Crystal; Space group; System; Theory; Remark; Result
SiH3N(CH3)2* → SiH2N(CH3)2* + H* on CoSi2(111), Si-terminated, 0.7 iPr-DAD nm⁻² precoverage; -; 1.49 nm² cell, iPr-dad: 1,4-diisopropyl-1,4-diazabutadiene; optB88-vdW//rev-vdW-DF2; "the same calculation in rev-vdW-DF2 missed its lab check on clean surfaces' barriers; any barrier to entering the layer is left out; the saddle is mainly another motion than the bond's breaking"; transition-state energy referenced to the vapor-phase reactant -0.47 eV
HfO2 in the orthorhombic Pbcn structure with 6.25% Eu on the cation sublattice and 1.56% charge-compensating vacancies on the O sublattice; -; fully relaxed, single Hf30Eu2O63 SQS; HSE06 on r²SCAN+rVV10 geometries; "not checked against measurements; 4f levels left out"; calculated Eg (counting any defect levels) 4.96 eV
zinc-blende SiGe; F-43m, No. 216; Co atom occupying a Si lattice site, an ordered alloy, charge 0, spin 1/2, about C3v symmetry, nucleus: Ge with 3 Si at 2.39 to 2.41 Å and 1 Co at 2.40 Å, 2.4 Å from the atom with the most spin, mean of 3 alike; r²SCAN on HSE06 geometries; may be spin-contaminated; integrated spin magnetization in the atom's Voronoi volume -0.089 electrons
O vacancy in the vicinity of the a-SiO2/a-Hf0.5Zr0.5O2 interface; -; 1.2 Å deep in a-Hf0.5Zr0.5O2, measured from interface 1; TASK; "one site in one model; shallow levels aren't counted; a nearby site is lower; a lower state of another sort isn't counted; a lower structure may be missing"; "preferred charge state for a Fermi level at the valence band top of amorphous Hf0.5Zr0.5O2 2 e; stable charge state at the CBM of amorphous Hf0.5Zr0.5O2 0.00 e"